Simulation summary

a stepped Ag(100) surface with a single Zr adatom at a close-packed step was studied in r2SCAN+rVV10 (remark: this method missed its lab check on metal adatoms; the adatom is metastable, as it's lower once it enters or rearranges the surface; functionals disagree on its spin), where its step-foot adsorption energy, E_ads = E(slab+atom) − E(slab) − E(atom) equals -3.917 eV.